Computed values

## hydroxylated monoclinic HfO2(-111), with 2.3 terminal OH and 2.3 bridging OH per nm², S atom (in C2H5S; bonded to C, and to 2 Hf of the surface) of the adsorbed product of the step OH* + EtSH → SEt* + H2O, coverage 0.76 per nm²
PBEsol ΔSCF on r²SCAN+rVV10 geometries results
remark: not checked against measurements; the product may have lower forms
S 2p3/2 binding energy shift vs. S bound to H and C in gaseous EtSH: -2.55 eV

## polar orthorhombic (Pca21) Hf₀.₅Zr₀.₅O₂ with Ce on 6.25% of the cation sites, clamped to the polar phase's (001) plane at -3% biaxial strain, in its own lowest orientation, one quasi-random Hf15Zr15Ce2O64 cell
HSE06 on r²SCAN+rVV10 geometries results
remark: not checked against measurements
calculated bandgap energy (counting any defect levels): 4.14 eV

## a shorted capacitor of wurtzite Al0.67Sc0.33N (0001) between Al(111) electrodes, 8 cation planes thick, ordered alloy with zigzag chains of the rarer cation, fcc Al strained to fit the film, abrupt single-domain model, with 1/3 O added for each outermost cation at its top interface, polarized toward the top interface
LDA on r²SCAN+rVV10 geometries results
remark: not checked against measurements; an electrode reconstructed; an electrode reconstructed in the reference capacitor; includes any change in the interface's reconstruction
energy of the oxidized interface relative to the stoichiometric one (uncorrected, referenced to O₂ at 0 K): -5.14 eV per O added

## gaseous SnC6ClH16N, the monomer of Sn2(NEt2)2(Me)4Cl2, from the crystal with space group C2/c, 4 formula units per primitive cell
rev-vdW-DF2 results
μ: 2.91 D